DFT results

| compound | symmetry | case | theory | result |
|---|---|---|---|---|
| orthorhombic Pd₄InGe | Pnma, #62 | (114) face | r2SCAN | surface energy σ 1.2 J m-2 |
| hexagonal BaGeSi₃O₉ | P-6c2, #188 | - | HSE06 | calculated bandgap energy 6.0 eV |
| PdTe2 | P-3m1 | - | rev-vdW-DF2 | net spin moment 0.0 Bohr magnetons per atom |
| rhombohedral MgCN₂ | R-3m, #166 | temperature: 900, bands: hse06, carriers: holes, doping: 19 | r²SCAN's bands fitted to HSE06's (with spin-orbit coupling) | SOC-included HSE06 gap of the input bands 5.08 eV |